At the r2SCAN+rVV10 level, the reaction O-H* + Ru(EtCp)(NC4H4) → O-Ru(EtCp)* + pyrrole (Ru(EtCp)(NC4H4) = (ethylcyclopentadienyl)(pyrrolyl)ruthenium) on methylated amorphous SiO2 (a model of SiOCH), with 2.8 Si-CH3 and 1.4 OH per nm² (1.45 nm² cell) (remark: one patch of a glass that a learned potential made; the slab may have a lower form) shows a Bader charge of the reacting O atom at the transition state of -1.56 e, a Bader charge of the reacting H atom at the transition state of 0.53 e, a Bader charge of the reacting Ru atom at the transition state of 0.77 e and a Bader charge of the reacting N atom at the transition state of -1.21 e. According to r2SCAN+rVV10, the reaction O-H* + GaCl3 → O-GaCl2* + HCl at a full inhibitor layer of (dimethylamino)trimethylsilane (bound by SiMe3(NMe2) + H* → SiC3H9* + C2H7N; 2.7 per nm²) on OH-terminated amorphous Al2O3 (7.2 OH nm⁻²) (simulation cell cross-section 1.11 nm²) (remark: one patch of a glass that a learned potential made; the slab has a lower form) has a Bader charge of the reacting O atom at the transition state of -1.50 e, a Bader charge of the reacting H atom at the transition state of 0.52 e, a Bader charge of the reacting Ga atom at the transition state of 1.79 e and a Bader charge of the reacting Cl atom at the transition state of -0.62 e.